crystal; symmetry; method; remark; bulk modulus [GPa]
trigonal Ge6SSeTe4; P3m1; rVV10; -; 35
tetragonal HfZr4Au intermetallic; P4/mmm; DFT (PBEsol); -; 112
La4SeO3; Pm-3m; PET-OMAD-S (machine-learned potential); -; 118
tetragonal ZrCoAl5 intermetallic; P4/mmm; MACE-MPA-0 (machine-learned potential); -; 129
trigonal Pd4Se3S5; P3m1; rVV10; -; 61
Ti3Ni3GeSi2; P-62m; DFT (PBEsol); -; 182
Hg3Sb2Br2; P-1; rVV10; -; 17
hexagonal YInS2 (yttrium indium sulfide); P6_3/mmc; DFT (PBEsol); -; 48
orthorhombic ScLiGaAl intermetallic; Pmmm; HSE06 hybrid DFT; -; 68
orthorhombic SrCaMgAsBi; Cmc2_1; PET-OMAD-S (machine-learned potential); -; 35
trigonal ZnCd3At8; P-3m1; PET-MAD-S 1.6+D3(BJ) (machine-learned potential); -; 19
monoclinic AuPS2; Pm; BEEF-vdW; -; 17
cubic HfCu3S4 (hafnium copper sulfide); P-43m; MACE-MPA-0 (machine-learned potential); -; 31
trigonal Ti3TaIn2C2 (titanium tantalum indium carbide); P3m1; DFT (PBEsol); -; 152
tetragonal Ga5P2As2Sb; I-4m2; DFT (PBEsol); -; 70
tetragonal Sr4PbS5 (strontium lead sulfide); I4/mmm; PET-OMAD-S (machine-learned potential); -; 52
CsNaCdTe2; I-4m2; PET-OMat-S (machine-learned potential); -; 15
ZnSnSe3; R-3; SevenNet-0 (machine-learned potential); -; 17
orthorhombic InGa3P2Bi2; Amm2; SevenNet-0 (machine-learned potential); doubtful: it relaxed to a cell whose proportions differ from the given one's by over 8%; 39
ZrTi2Te6; P-31m; rVV10; -; 33
ZnTl2SiP4; I-42m; DFT (PBEsol); -; 70
trigonal Ge3S2Se2Te2; P3m1; rVV10; -; 37
trigonal Ta3V2CN4; P3m1; DFT (PBEsol); -; 339
monoclinic Mg2Zn2SnWO8; C2/m; SevenNet-l3i5 (machine-learned potential); -; 130
monoclinic NbMoGe4 (niobium molybdenum germanide); C2/m; DFT (PBEsol); -; 167
Mg4BiSbN6; Cm; PET-MAD-S 1.6 (machine-learned potential); -; 114
monoclinic CdHg2ZnTe2S2; Cm; DFT (PBEsol); -; 51
HfNb2Mn3; P4/mmm; DFT (PBEsol); -; 214
orthorhombic Ti2Nb2CN3; Amm2; MACE-MPA-0 (machine-learned potential); -; 295
orthorhombic SrCa4Bi2O2 (strontium calcium bismuth oxide); Pmm2; DFT (PBEsol); -; 52
orthorhombic Sn2HfSiO8; Cmm2; PET-OMAD-S (machine-learned potential); -; 214
tetragonal In4Ga3AlP8 (indium gallium aluminum phosphide); P-4m2; DFT (PBEsol); -; 75